A Zn atom (neighbours O at 1.91, 2.02, 2.16 and 2.16 Å; H at 1.73 Å; nearest metal In at 2.98 Å; 1.73 Å from the defect) at an O vacancy holding one H (charge -1; as H on metal; the missing O was bonded to 2 In, 1 Ga and 1 Zn; nearest metals Zn at 1.8 Å, In at 1.8 Å, Zn at 2.5 Å, In at 2.7 Å and In at 3.5 Å) in amorphous In-Ga-Zn oxide (In:Ga:Zn = 4:1:1) was studied in r2SCAN ΔSCF (remark: not checked against measurements; a learned potential made the glass; it may ionize in a larger cell; metals trap two of the electrons, and in HSE06 such forms are almost never as stable as charge +1; without the cell's charged background, about 0.2 eV higher per unit of positive charge), where its Zn 2p core-level shift (CLS) from the mean Zn binding energy in the pristine film equals 0.01 eV. the gas-phase dissociative ionization e⁻ + IrCp(C2Me2) → Ir(C2Me2) + Cp⁺ + 2 e⁻ (C2Me2: 2-butyne) was studied in B2GP-PLYP-D3(BJ)//ωB97X-D3(BJ) (remark: not checked against measurements), where its 0 K thermochemical threshold energy equals 13.25 eV.